Computed values

[DFT-r2SCAN] Zr3AlO [Cmcm], (010) face: surface energy = 1.59 J/m2
[DFT-HSE06] ullmannite-type BiIrSe: calculated band gap = 1.20 eV
[DFT-HSE06] Zn2MoO4(TeO3) [P2_1]: energy of formation = -1.57 eV/atom
[DD-RSH-CAM] potassium tetrafluoroaluminate [P4/mbm]: calculated excess of the least direct gap over the band gap by DD-RSH-CAM = 0.04 eV
[DFT-r2SCAN] YCuTe2 [P3m1]: shear modulus = 26 GPa, Young's modulus = 68 GPa
[DFT-HSE06] KLaTe2 [R-3m]: lattice thermal conductivity along a at 300 K by the Boltzmann equation in HSE06 = 2.85 W/(m K), lattice thermal conductivity along b at 300 K by the Boltzmann equation in HSE06 = 2.85 W/(m K), lattice thermal conductivity along c at 300 K by the Boltzmann equation in HSE06 = 1.21 W/(m K), free path beyond which half of the heat is carried at 300 K by the Boltzmann equation in HSE06 = 18.3 nm, mean lattice thermal conductivity with one isotope of each element at 300 K by the Boltzmann equation in HSE06 = 2.33 W/(m K), share of the heat-carrying phonons' scattering that is by four-phonon collisions at 300 K by the Boltzmann equation in HSE06 = 15.4 %
[DFT-r2SCAN] Hf2GaC [P63/mmc]: net moment = 0.00 μB/atom
[r²SCAN+rVV10] SbAsTeSe2 [R3m]: net moment = 0.00 μB/atom
[DFT-r2SCAN] Zr2TiN [Immm]: density = 5.99 g/cm³, energy above competing phases = 31 meV/atom, cohesive energy = 6.25 eV/atom, states at Fermi level = 0.60 per eV per atom
[DFT-r2SCAN] BaSr8Ca4 [I4/m]: volume = 52.6 Å³/atom
[r²SCAN+rVV10] Ba3Ag2Au3 [Cmcm]: shear modulus = 18 GPa, Young's modulus = 47 GPa
[a learned potential, quasi-harmonic to first order, on a structure that the potential relaxed and DFT didn't] Sc6MoO12 [R-3]: mean linear thermal expansion at 300 K by a learned potential = 7.3 10⁻⁶/K, mean linear thermal expansion from 300 to 1000 K by a learned potential = 8.7 10⁻⁶/K, mean Grüneisen parameter at 300 K by a learned potential = 1.43, thermal pressure coefficient at 300 K by a learned potential = 3.93 MPa/K, thermal expansion along a at 300 K by a learned potential = 6.9 10⁻⁶/K, thermal expansion along b at 300 K by a learned potential = 6.9 10⁻⁶/K
[DFT-PBEsol] Ti3ZnO [Pm-3m]: net moment = 0.00 μB/atom
[DFT-r2SCAN] Sr2LaFe2O7 [Cmme]: largest atomic moment = 3.47 μB, magnetisation = 0.00 T, size of the spin polarisation at Fermi level = 0.00 %, lead of parallel spins over the best other order = -16 meV per magnetic atom
[DD-r²SCANH with spin-orbit coupling] ZnAlSbTe [R3m]: calculated band gap = 1.94 eV
[DFT-r2SCAN] CoAl6 [Cmcm], (111) surface, no spin: surface energy = 0.96 J/m2
[r²SCAN+rVV10] defect chalcopyrite zinc aluminum selenide, (101) face: surface energy = 0.77 J/m2
[r²SCAN, from the optical spectrum] YCoGa2 [Cmcm], wavelength: 633, thickness: 10: plasma energy of the free electrons = 2.82 eV
[Meep, on r²SCAN] Zr6ON [R32]: wire-grid extinction ratio at 365 nm = 25.2 dB, wire-grid transmittance at 365 nm = 65 %
[r²SCAN, from the optical spectrum] TmTaOs2 [P4/mmm]: plasma energy of the free electrons = 3.70 eV
[DFT-r2SCAN] CaSiTeO6 [P312]: density = 4.55 g/cm³, energy above competing phases = 10 meV/atom, cohesive energy = 5.20 eV/atom
[DFT-r2SCAN] Nb2Zn3Al [P6_3/mmc]: volume = 14.9 Å³/atom
[DFT-r2SCAN] Eu2Ni2SiC [Immm]: largest atomic moment = 6.63 μB, magnetisation = 0.00 T, size of the spin polarisation at Fermi level = 0.00 %, lead of parallel spins over the best other order = -6 meV per magnetic atom
[DFT-HSE06] Zn2SnGeP4 [I-4]: calculated least direct gap = 2.06 eV, calculated band gap with spin-orbit coupling = 1.87 eV